When an O atom (bonded to 1 Ga and 2 Zn; 3.46 Å from the defect) at an O vacancy (charge +2; the missing O was bonded to 3 In and 1 Zn; nearest metals In at 1.8 Å, Zn at 2.2 Å, In at 2.4 Å, In at 2.6 Å and Zn at 3.3 Å) in amorphous InGaZnO4 quenched at 270 K/ps is calculated with r2SCAN (remark: not checked against measurements; a learned potential made the glass; includes a lasting rearrangement of the glass; without the cell's charged background, about 0.2 eV higher per unit of positive charge; with the core hole its sign may differ), the initial-state chemical shift of the O 1s binding energy from its mean in the defect-free film is -0.24 eV and the initial-state oxygen 1s core-electron binding energy minus that of the same atom without the defect is -0.06 eV.